DFT results

At the r²SCAN level, one C atom replacing Si in the vicinity of the SiO2/4H-SiC(11-20) interface (0.9 Å into the 4H-SiC from interface 1, at a site bonded to 3 C + 1 O) (remark: one site in one model; shallow levels aren't counted) shows a stable charge state in the p-type limit (EF at the top of the 4H-SiC valence band) of 0.00 e and a q(EF = EC), 4H-SiC of -1 e.